Calculated properties

| formula | symmetry | functional | volume per atom [Å³ per atom] |
|---|---|---|---|
| BaSrCa6Se8 | Imm2, No. 44 | r2SCAN meta-GGA | 28.3 |